Calculated properties

compound; symmetry; theory; r2SCAN gap without the coupling [eV]
C10H12N2O6S2; P21/c; r²SCAN; 2.95